Computed values

| compound | system | theory | remark | result |
|---|---|---|---|---|
| amorphous WO3 with 4.1 OH per nm² (a model of tungsten's native oxide), carrying the product of O-H* + MoO2Cl2 → O-MoO2Cl* + HCl | reaction MoO2Cl* + H2 → MoHO2* + HCl, 1.46 nm² cell | HSE06-D3(BJ)//r2SCAN+rVV10 | not checked against measurements; a lower path may exist; one patch of a glass that a learned potential made; the precursor's own reaction is doubtful | E_a from the adsorbed state 1.32 eV; transition-state level, with the zero of energy at the separated reactants 1.27 eV |
| gas-phase silylation Ru(acac)2(CO)2 + Si2H6 → Ru(SiH3)(acac)(CO)2 + SiH3OC(CH3)(CHC(CH3)(O)) | acac: acetylacetonate | PBE0-D3(BJ)//ωB97X-D3(BJ) | not checked against measurements | H(products) − H(reactants) at 298 K -32.1 kJ mol⁻¹ |
| the reaction Cu(acac)2* → Cu(acac)* + acac* on Al-terminated θ-CuAl2(001) precovered with 3.8 CH3 per nm² | 1.83 nm² cell, acac: acetylacetonate | r2SCAN+rVV10//rev-vdW-DF2 | the same calculation in rev-vdW-DF2 missed its lab check on clean surfaces' barriers; the barrier may be far too high, as the path may not begin at the reactant's lowest pose; the surface itself rearranges; the layer rearranges into a higher form than its reference, and a lower one may exist; the search may have missed a lower arrangement of the layer; an earlier saddle may be higher | E_a,app (from the gas-phase reactant) -4.18 eV |
| (101) face of alpha-cristobalite SiO2 carrying 4.9 hydroxyls per square nanometre as single silanols | C atom (in C4H12N, which has no bond to the surface; bonded to 2 H, N and C; one of 2 alike) of reacted HNEt2 (turned into C4H12N (with H from the slab, with no bond to the surface)), coverage = 0.61/nm2 | r2SCAN ΔSCF on r2SCAN+rVV10 geometries | its lab check passed, but had no case like this; other products may be lower | C 1s binding energy (referenced to the vacuum level of the adsorbate-free surface, calibrated to one measured line) 292.02 eV |